Computed values

Crystal; Space group; System; Method; Remark; Result
monoclinic P21/c Hf0.5Zr0.5O2 co-doped with Ca (3.12%) and W (3.12%) on the cation sublattice; -; stress-free, Hf15Zr15CaWO64 SQS supercell, one configuration; r2SCAN+rVV10; -; "mean Bader charge of Ca 1.57 e; mean Bader charge of Hf 2.72 e; mean Bader charge of Zr 2.68 e; mean Bader charge of W 3.14 e; mean Bader charge of O -1.34 e"
amorphous ternary oxide containing indium and gallium in a mole ratio of 1 to 2; -; "O atom (bonded to 3 Ga; 3.94 Å from the defect) at an O vacancy (charge 0; the missing O was bonded to 1 In and 2 Ga; nearest metals Ga at 1.7 Å, In at 1.8 Å, Ga at 2.4 Å, Ga at 3.4 Å and Ga at 3.4 Å)"; HSE06 on r2SCAN geometries; "such values missed their lab check; a learned potential made the glass; it may ionize in a larger cell"; quadrupole coupling C_Q of ¹⁷O 6.39 MHz
amorphous ternary oxide containing gallium and zinc in a mole ratio of 1 to 2; -; "Zn atom (bonded to 4 O; to 5 O without the defect; 2.71 Å from the defect) at an O vacancy holding one H (charge -1; as H on metal; the missing O was bonded to 4 Zn; nearest metals Zn at 1.7 Å, Zn at 2.0 Å, Zn at 2.3 Å, Zn at 2.7 Å and Zn at 3.3 Å)"; LAK on r2SCAN geometries; "such values missed their lab check; a learned potential made the glass; it may ionize in a larger cell; metals trap two of the electrons, and in HSE06 such forms are almost never as stable as charge +1; includes a lasting rearrangement of the glass"; quadrupole coupling C_Q of ⁶⁷Zn 27.3 MHz
amorphous ternary oxide containing indium and gallium in a mole ratio of 2 to 1; -; "In atom (neighbours O at 2.07, 2.11 and 2.14 Å; nearest metal Ga at 3.01 Å; 2.21 Å from the defect) with the most spin in its sphere at an O vacancy holding one H (charge 0; as H on metal; the missing O was bonded to 2 In and 2 Ga; nearest metals Ga at 1.9 Å, Ga at 2.1 Å, In at 2.2 Å, In at 2.6 Å and Ga at 3.4 Å)"; LAK on r2SCAN geometries; "not checked against measurements; a learned potential made the glass; the structure isn't a minimum in HSE06; it may ionize in a larger cell; the isotropic part lacks core polarization; this form is never the stable one in HSE06"; "isotropic ¹¹⁵In hyperfine coupling 4915 MHz; principal ¹¹⁵In hyperfine value (smallest in size) 4825 MHz; principal ¹¹⁵In hyperfine value (middle in size) 4829 MHz; principal ¹¹⁵In hyperfine value (largest in size) 5090 MHz"
amorphous phase of In-Ga-Zn-O with 3:1:1 cation stoichiometry; -; 98 O atoms, quenched structure 6, no defects; DFT-r2SCAN; "not checked against measurements; a learned potential made the glass"; "standard deviation over atoms of the initial-state O 1s shift 0.29 eV; lowest initial-state O 1s binding-energy shift (relative to their mean) -0.77 eV; highest initial-state O 1s binding-energy shift (relative to their mean) 0.77 eV"
BP (space group F-43m) doped with 6.7×10²⁰ cm⁻³ Cd occupying 1.56% of the B sublattice; -; periodically doped with neutral impurities, r2SCAN cell parameters from before doping, excluding SOC; DFT-r2SCAN; "not checked against measurements; its carriers are neither clearly free nor bound; the valence band edge is ill-defined"; "shift on doping of the lowest level into which the valence band edge splits -0.355 eV; spectral weight of the lowest level into which the valence band edge splits 48 %; shift on doping of the second-lowest level into which the valence band edge splits 0.397 eV; spectral weight of the second-lowest level into which the valence band edge splits 49 %"
TiSi; Pnma, orthorhombic; Zn impurity, chemical potentials bounded by the elemental phases or spontaneous vacancy formation, competing compounds not considered; RPBE on r2SCAN geometries; the same calculation in r2SCAN missed its lab check; "equilibrium activation energy of diffusion by Si vacancies, from its most stable site (Ti-rich) 3.85 eV; equilibrium activation energy of diffusion by Si vacancies, from its most stable site (Si-rich) 5.33 eV"
amorphous Ga-Zn oxide (Ga:Zn = 1:1); -; "Ga atom (bonded to 4 O; 3.52 Å from the defect) at an O vacancy with one H 2.5 Å away (charge -1; as H on metal; the missing O was bonded to 1 Ga and 2 Zn; the metals nearest to the vacant site are Ga at 1.6 Å, Zn at 1.7 Å, Zn at 2.2 Å, Ga at 2.9 Å and Ga at 3.3 Å)"; HSE06 on r2SCAN geometries; "such values missed their lab check; a learned potential made the glass; metals trap two of the electrons"; quadrupole coupling C_Q of ⁷¹Ga 14.2 MHz
gaseous WO; -; name: tungsten monoxide; CCSD(T)//ωB97X-D3(BJ); "includes a large, rough spin-orbit shift; a ground state's spin is unsure"; adiabatic electron affinity 0.93 eV
isolated Ti adatom at the B-type step (triangular microfacet) on Al(111); -; -; r2SCAN+rVV10; "this method missed its lab check on metal adatoms; functionals disagree on its spin; one such structure, met by chance"; adsorption energy from the free atom, once it has entered or rearranged the surface -4.963 eV
BN; F-43m, cubic; H–vacancy complex (H_{i}–V_{N}), q = +1, S = 1/2, approximately C_3v symmetry; PBEsol on HSE06 geometries; -; "net spin on all the B atoms 0.69 electrons; net spin on all the H atoms 0.16 electrons; net spin on all the N atoms 0.15 electrons"
solid MgF2; P42/mnm; etch reaction MgF2(s) + C2H6(g) → MgF(C2H5)(g) + HF(g); HSE06-D3(BJ)//r2SCAN+rVV10; only r2SCAN+rVV10 has a lab check's verdict; overall reaction energy per atom removed 6.31 eV
VSi2; P6222, hexagonal; one S atom captured by the V monovacancy, 6 Si and 1 V around S, counting V vacancy formation relative to pure V, S supplied by H2S with loss of H2; DFT-r2SCAN; not checked against measurements; "solution energy (without zero-point energy) 5.29 eV; solution energy (with zero-point energy) 5.21 eV"
α-quartz SiO2(0001) with 9.7 geminal silanols per nm²; -; "C atom (in C12H33HfN4; bonded to 3 H and C; C-C 1.53 Å; one of 3 alike) of reacted Hf(NEtMe)4 (turned into C12H33HfN4 (with H from the slab, on O)), coverage 0.70 per nm²"; r2SCAN ΔSCF on r2SCAN+rVV10 geometries; "not checked against measurements; other products may be lower"; core-level C 1s binding-energy shift (relative to C bonded to 3 H and C in gaseous Hf(NEtMe)4) -0.10 eV
single Cs atom on freestanding 1H-MoTe2 monolayer with one Te vacancy in the top Te layer; -; -; rev-vdW-DF2 on r2SCAN+rVV10 geometries; not checked against measurements; "barrier to pass through the sheet from where it lands (from above) 4.78 eV; barrier to pass through the sheet from where it lands (from below) 4.14 eV"
amorphous phase of In-Ga-Zn-O with 1:4:1 cation stoichiometry; -; Ga atom (bonded to 5 O at 1.88 to 2.12 Å), quenched structure 4, no defects; r2SCAN with semicore states; "such values missed their lab check; a learned potential made the glass; the sign means little, as η is near 1"; quadrupole coupling C_Q of ⁷¹Ga -11.2 MHz
H-terminated Si0.5Ge0.5(100)-(2×1) (one H per dimer atom); -; band of the Si-H stretch of SiH bonded to three Ge (one mode per cell) at the reacting site before the step Si-H* + Hf(NEtMe)4 → Si-Hf(NEtMe)3* + HNEtMe, 1.2 nm² surface cell; rev-vdW-DF2; "not checked against measurements; one random arrangement of the alloy"; infrared intensity (per cell, field normal to the surface) 19 km/mol
YAG (Y3Al5O12); -; Pb-for-Y substitution (Pb_{Y}); DFT-HSE06; -; "distance from the Pb atom to its nearest neighbour, O (charge +1) 2.22 Å; displacement of the Pb atom from the lattice site (charge +1) 0.00 Å; distance from the Pb atom to its nearest neighbour, O (charge 0) 2.35 Å; displacement of the Pb atom from the lattice site (charge 0) 0.00 Å"
Ti(CH3O)Cl3 + CH3OH → Ti(CH3O)2Cl2 + HCl (gas-phase protonolysis); -; -; transition-state theory with Eckart tunneling on PW6B95-D3(BJ)//ωB97X-D3(BJ); the same calculation in ωB97M-V missed its lab check on rates; "log10 of the rate constant in cm³ molecule⁻¹ s⁻¹ (100 °C, high-pressure limit) -17.5; log10 of the rate constant in cm³ molecule⁻¹ s⁻¹ (200 °C, high-pressure limit) -16.8; log10 of the rate constant in cm³ molecule⁻¹ s⁻¹ (300 °C, high-pressure limit) -16.3; log10 of the rate constant in cm³ molecule⁻¹ s⁻¹ (400 °C, high-pressure limit) -15.9"
aqueous cleavage of the Sn-O bond of Sn(CH3)2(OH)-OSn(OH)2CH3 (a cluster model of a tin-oxo resist) by acid hydrolysis with H3O⁺; -; explicit solvation by 3 extra waters, 1 molar etchant, hydrolytic mechanism; ωB97M-V/C-PCM//B3LYP-D4; "this method missed its lab check; the change with temperature is unreliable; rough, as its top isn't a saddle; the metal has fewer neighbors than in many solids, so may react far more easily than its film; the metal may hold too few waters; ωB97M-V's barriers on metals are below measured ones; forms with a further bridge, which can be much lower, were left out"; "log10 of the Eyring rate per bond in s⁻¹ (80 °C, 1 mol/L of etchant) 6.9; log10 of the Eyring rate per bond in s⁻¹ (160 °C, 1 mol/L of etchant) 8.1"
ordered Mg0.125Zn0.875Se; F-43m, cubic; N-for-Se substitution (N_{Se}), ordered alloy, 16e Wyckoff site, mixed Zn3Mg1 coordination shell, average bond length 2.47 Å; DD-RSH-CAM; "a charge may not be stable; a lower state may be missing; this method missed its lab check"; "transition level above valence band (+2/+1) 0.10 eV; transition level below conduction band (+2/+1) 3.10 eV"
initially bare W(110), after adsorbing 7.1 Br per nm²; -; removal of one surface atom as WBr5(g), 0.85 nm² cell; RPBE//r2SCAN+rVV10; "not checked against measurements; an upper bound"; removal energy (at the easiest site found, with any ligands taken from the surface) 7.91 eV
F_O in amorphous In-Ga-Zn-O (In:Ga:Zn = 2:3:1); -; original O-site coordination: 1 Ga + 2 In at 1.87, 2.12 and 2.14 Å, respectively; HISS; "a learned potential made the glass; not checked against measurements; one site in one model"; Fermi level, counted upwards from the conduction band minimum, at which the ion takes two electrons and parts into a neutral O vacancy and a distant ion (charge +1) 0.13 eV
bare α-Al2O3(0001) treated so that O is replaced by 2 F (5.1 per nm²); -; recoil ejection of AlF from the surface, kick along the outward surface normal applied to AlF as a unit, bridging ligands included, 2 Al-O, 2 Al-F and 1 F-Al surface bonds, Al 1.70 Å beneath the topmost atom, 1.37 nm² supercell, T = 0 K; DFT-r2SCAN; -; "mean length of its Al-O bonds to the surface (before the kick) 1.79 Å; mean length of its Al-F bonds to the surface (before the kick) 1.87 Å; length of its F-Al bond to the surface (before the kick) 1.88 Å; Al-F bond length within the group (before the kick) 1.82 Å; total Bader charge of the group (before the kick) 1.66 e; Bader charge of the kicked Al (before the kick) 2.52 e"